Calculated properties

| crystal | space group | system | theory | remark | result | observed |
|---|---|---|---|---|---|---|
| Ti3MoSi2C6 | C2 | biaxially strained by -1% in the (001) plane | SevenNet-0 (machine-learned potential) | - | strain energy Es 1.249 meV/atom; ⟨σ∥⟩ (tension positive) -1.654 GPa | - |
| copper thiophosphate (Cu3PS4) | Pm | - | r2SCAN meta-GGA | - | a-axis lattice constant 5.913 angstrom; b-axis length 3.945 angstrom; lattice constant c 5.983 angstrom; crystallographic density Dx 4.164 g/cm^3; mean nearest-neighbour distance 2.173 angstrom; conventional unit cell angle β 91.35 deg | - |
| zirconium silicate (ZrSiO4) | P-4m2 | - | DFT (PBE) | - | crystallographic density Dx 4.773 g/cm^3; mean nearest-neighbour distance 1.878 angstrom; a-axis lattice constant 3.326 angstrom; average distance from the Si site to its 4 nearest neighbors 1.806 angstrom | ZrSiO4 (zircon, I41/amd): density 4.68 g/cm³ (theoretical density) |
| aluminum nitride (AlN) | - | 2D sheet | PET-OMAD-S (machine-learned potential) | without LO-TO splitting | maximum zone-center phonon frequency (no LO-TO splitting) 867 cm⁻¹ | - |
| In4AlP3As2 | R3m | -0.8% biaxial strain in the (0001) plane | DFT (PBE) | - | atomic volume 26 A^3/atom | - |
| Ni8In3Bi | P-6m2 | - | SevenNet-0 (machine-learned potential) | - | formation energy from the elements 0.0 eV/atom | - |
| Ni2CuAl3 | Pm | -0.75% biaxial strain in the (100) plane | EAM (force field) | doubtful: it relaxed to a cell whose proportions differ from the given one's by over 8% | atomic volume 14 A^3/atom | - |
| SbAgSn2Al2 | P-6m2 | at a pressure of 1.5 GPa | DFT (PBE) | - | atomic volume 22 A^3/atom | - |